{"formula": "Na2Mg2AsP", "sg": "P-4m2", "xc": "TPSS", "directionally averaged hole effective mass (harmonic mean) [m₀]": 0.310}
{"formula": "GeBi2Sb2Se7", "sg": "P-3m1", "xc": "TASK", "directionally averaged hole effective mass (harmonic mean) [m₀]": 0.284}